Calculated properties

AuAl$_2$, (311) film, approximately 13 Å thick by r²SCAN → work function φ 4.68 eV
LaRhPdSbAs in P4/nmm, neutral carbon interstitial (C$_\text{i}$), supercell size: 30 atoms by MS-PBEl → density of states within about 0.4 eV of the Fermi energy 0.427 states/eV per atom
Zr$_6$SiSb$_2$ in P31m by r2SCAN+SOC (remark: doubtful: the average over energy may be far from the value at the Fermi level itself, and can even change the other way) → density of states within about 0.4 eV of the Fermi energy 0.550 states/eV per atom
BaInSb in Pnma, bismuth substitutional on antimony (BiSb), 1 of 8 replaced by r²SCAN → substitutional energy 0.33 eV
Sc$_5$MoN$_6$(010) surface in C2/m, 9.3 Å thick film by GGA-PBEsol → work function φ 2.54 eV
Ti$_6$CN in P$\bar{3}$1c, neutral nitrogen-site vacancy (VN), supercell size: 48 atoms by r2SCAN+rVV10 → density of states within about 0.4 eV of the Fermi energy 0.867 states/eV per atom
TiIrNi$_2$Ge$_2$ in P4mm by r²SCAN → volume per atom 13.5 Å^3/atom
SrCuGaN(100) surface in P4/nmm, 11.2 Å thick film by r2SCAN+SOC → density of states within about 0.2 eV of the Fermi energy 0.240 states/eV per atom
Zr$_3$O in R$\bar{3}$c, tin substitutional on zirconium (SnZr), 1 of 24 replaced by GGA-PBEsol → density of states within about 0.4 eV of the Fermi energy 0.641 states/eV per atom
TaMoSSe3 in P3m1 by rVV10 → density of states within about 0.4 eV of the Fermi energy 0.375 states/eV per atom
Sr$_3$CaS$_4$ in Cmmm by GGA-PBEsol → G$_{VRH}$ 35.97 GPa, polycrystalline Young's modulus (Hill) 88.64 GPa, ν (Hill average) 0.232, aggregate compressional wave velocity V$_P$ 5.422 km s⁻¹, polycrystalline transverse sound velocity 3.203 km s⁻¹, θ$_D$ from the mean sound velocity 358.8 K
Nb$_2$MnPd(110) surface in P4/mmm, 4.1 Å thick film by HSE03 → work function φ 4.33 eV